DFT results

At the rev-vdW-DF2 level, Ga in place of one N atom 2.4 Å below the N-terminated ε-TaN(10-11) surface shows a height of Ga above the clean surface's top atoms of -2.10 Å, a displacement of Ga from the lattice site of 0.36 Å, a distance from Ga to the nearest N of 2.32 Å, a distance from Ga to the nearest Ta of 2.34 Å, a Bader charge of Ga of -0.49 e and a largest displacement of a host atom of 0.56 Å.